## amorphous phase of In-Ga-Zn-O with 1:2:1 cation stoichiometry, O atom (bonded to 3 Ga; 2.48 Å from the defect) at an O vacancy holding one H (charge +1; as H on metal; the missing O was bonded to 1 In, 1 Ga and 1 Zn; nearest metals Ga at 1.8 Å, Zn at 2.3 Å, In at 2.6 Å, Ga at 3.2 Å and Zn at 3.3 Å)
HSE06 on r2SCAN geometries results
remark: such values missed their lab check; a learned potential made the glass
quadrupole coupling C_Q of ¹⁷O: 5.88 MHz

## amorphous In-Zn oxide (In:Zn = 1:5), O atom (bonded to 2 In and 2 Zn; 3.99 Å from the defect) at interstitial H (charge -1; as H on metal; nearest metals In at 1.8 Å, Zn at 1.8 Å, Zn at 2.8 Å, Zn at 2.9 Å and Zn at 3.0 Å)
HSE06 on r2SCAN geometries results
remark: such values missed their lab check; a learned potential made the glass; usually not the lowest form at this charge
quadrupole coupling C_Q of ¹⁷O: -2.38 MHz

## In-Zn-O in the amorphous phase (In:Zn at. ratio 1:2), O atom (bonded to 3 In and 1 Zn; 3.29 Å from the defect) at an O vacancy holding one H (charge +1; as H on metal; the missing O was bonded to 1 In and 3 Zn; nearest metals Zn at 1.7 Å, In at 1.9 Å, Zn at 2.2 Å, Zn at 2.7 Å and In at 3.3 Å)
r²SCAN results
remark: such values missed their lab check; a learned potential made the glass
quadrupole coupling C_Q of ¹⁷O: -2.60 MHz
field-gradient asymmetry η: 0.81

## Ga-Zn-O in the amorphous phase (Ga:Zn at. ratio 5:1), O atom (bonded to 2 Ga and 1 Zn; 3.39 Å from the defect) at an O vacancy (charge 0; the missing O was bonded to 3 Ga; nearest metals Ga at 1.5 Å, Ga at 1.7 Å, Ga at 2.4 Å, Ga at 3.1 Å and Ga at 3.4 Å)
LAK on r2SCAN geometries results
remark: such values missed their lab check; a learned potential made the glass
quadrupole coupling C_Q of ¹⁷O: 4.71 MHz

## In-Zn-O in the amorphous phase (In:Zn at. ratio 5:1), O atom (bonded to 3 In; 3.09 Å from the defect) at interstitial H (charge -1; as a hydroxyl; nearest metals Zn at 2.2 Å, In at 2.3 Å, In at 2.6 Å, In at 2.8 Å and In at 3.4 Å)
HSE06 on r2SCAN geometries results
remark: such values missed their lab check; a learned potential made the glass; it may ionize in a larger cell; metals trap two of the electrons, and in HSE06 such forms are almost never as stable as charge +1
quadrupole coupling C_Q of ¹⁷O: 6.13 MHz

## In-Ga-O in the amorphous phase (In:Ga at. ratio 2:1), O atom (bonded to 3 In; 3.80 Å from the defect) at interstitial H (charge -1; as a hydroxyl; nearest metals In at 2.8 Å, In at 2.8 Å, In at 3.0 Å, In at 3.0 Å and In at 3.2 Å)
HSE06 on r2SCAN geometries results
remark: such values missed their lab check; a learned potential made the glass; metals trap two of the electrons, and in HSE06 such forms are almost never as stable as charge +1; includes a lasting rearrangement of the glass
quadrupole coupling C_Q of ¹⁷O: 4.63 MHz

## In-Zn-O in the amorphous phase (In:Zn at. ratio 1:3), O atom (bonded to 1 In and 3 Zn at 2.00 to 2.06 Å), sample 7, generated by quenching, no defect introduced
LAK on r2SCAN geometries results
remark: such values missed their lab check; a learned potential made the glass
quadrupole coupling C_Q of ¹⁷O: 2.42 MHz

## In-Ga-O in the amorphous phase (In:Ga at. ratio 1:1), O atom (bonded to 1 In and 2 Ga; 3.07 Å from the defect) at an O vacancy with one H 2.6 Å away (charge -1; as H on metal; the missing O was bonded to 2 In and 1 Ga; the metals nearest to the vacant site are Ga at 1.6 Å, In at 1.9 Å, In at 2.0 Å, Ga at 3.6 Å and In at 3.7 Å)
r²SCAN results
remark: such values missed their lab check; a learned potential made the glass; metals trap two of the electrons, and in HSE06 such forms are almost never as stable as charge +1
quadrupole coupling C_Q of ¹⁷O: 5.81 MHz
field-gradient asymmetry η: 0.22

## Ga-Zn-O in the amorphous phase (Ga:Zn at. ratio 2:1), O atom (bonded to 2 Ga; 2.71 Å from the defect) at an O vacancy with one H 2.8 Å away (charge -1; as H on metal; the missing O was bonded to 2 Ga and 1 Zn; the metals nearest to the vacant site are Ga at 1.5 Å, Ga at 1.5 Å, Zn at 2.6 Å, Ga at 3.5 Å and Zn at 3.5 Å)
r²SCAN results
remark: such values missed their lab check; a learned potential made the glass; metals trap two of the electrons
quadrupole coupling C_Q of ¹⁷O: -5.37 MHz
field-gradient asymmetry η: 0.74

## amorphous phase of In-Ga-Zn-O with 1:3:2 cation stoichiometry, O atom (bonded to 2 Ga and 2 Zn; 2.64 Å from the defect) at interstitial H (charge -1; as H on metal; nearest metals Zn at 1.6 Å, Ga at 1.9 Å, Ga at 2.7 Å, Zn at 2.7 Å and Zn at 3.6 Å)
LAK on r2SCAN geometries results
remark: such values missed their lab check; a learned potential made the glass; usually not the lowest form at this charge
quadrupole coupling C_Q of ¹⁷O: 2.78 MHz

## amorphous phase of In-Ga-Zn-O with 4:1:1 cation stoichiometry, O atom (bonded to 1 In, 1 Ga and 2 Zn; 3.95 Å from the defect) at an O vacancy with one H 3.2 Å away (charge -1; as H on metal; the missing O was bonded to 2 In, 1 Ga and 1 Zn; the metals nearest to the vacant site are Ga at 1.5 Å, In at 1.9 Å, In at 2.1 Å, Ga at 3.7 Å and In at 3.8 Å)
HSE06 on r2SCAN geometries results
remark: such values missed their lab check; a learned potential made the glass; it may ionize in a larger cell; metals trap two of the electrons, and in HSE06 such forms are almost never as stable as charge +1; includes a lasting rearrangement of the glass
quadrupole coupling C_Q of ¹⁷O: -3.30 MHz

## Ga-Zn-O in the amorphous phase (Ga:Zn at. ratio 1:5), O atom (bonded to 4 Zn; 2.57 Å from the defect) at an O vacancy holding two H (charge 0; as two H on metals; the missing O was bonded to 4 Zn; nearest metals Zn at 2.0 Å, Zn at 2.1 Å, Zn at 2.4 Å, Zn at 2.8 Å and Zn at 2.9 Å)
r²SCAN results
remark: such values missed their lab check; a learned potential made the glass; includes a lasting rearrangement of the glass
quadrupole coupling C_Q of ¹⁷O: 2.34 MHz
field-gradient asymmetry η: 0.76